Calculated properties

α-cristobalite SiO2(101) surface with 4.9 single silanol groups per nm², band of the Si-O stretch of OH bonded to Si (mixed with the motion of the slab's own bonds; one mode per cell) at the reacting site before the step O-HfCl3* + H2O → O-HfCl2(OH)* + HCl (earlier: HfCl4 binds at O-H and loses Cl as HCl), 1.6 nm² cell / DFT-PBEsol / mean length of the bonds involved in the stretch 1.643 angstrom